When an O atom (neighbours Ga at 1.85 Å (which has 4 O), Ga at 1.89 Å (4 O), In at 2.15 Å (6 O); 2.51 Å from the defect) at an O vacancy (charge +2; the missing O was bonded to 2 Ga and 1 Zn; nearest metals Zn at 1.6 Å, Ga at 2.3 Å, Ga at 2.3 Å, Ga at 2.6 Å and Ga at 3.2 Å) in amorphous form of InGaZnO4 is calculated with r2SCAN (remark: not checked against measurements; a learned potential made the glass; without the cell's charged background, about 0.2 eV higher per unit of positive charge; with the core hole its sign may differ), the initial-state O 1s core-level shift (CLS) from the mean O binding energy in the defect-free film is 0.51 eV and the initial-state O 1s core-level binding energy shift relative to the same atom in the defect-free structure is 0.55 eV.